[SevenNet-l3i5 (machine-learned potential)] rutile TiO2: compression modulus = 216 GPa; vs measured: bulk modulus = 222 GPa (rutile, K' fixed at 4, high-pressure X-ray diffraction)
[LDA] NiPd2, (001) surface slab, around 12 Å thick, {110} surface in the parent cubic setting, substitutional Rh on the outermost Pd sites: density of states N(E) averaged over approximately E_F ± 0.2 eV = 1.711 states/eV per atom, spin polarisation of the electronic states near the Fermi level = -50.74 %, maximum atom-resolved spin moment = 1.045 Bohr magnetons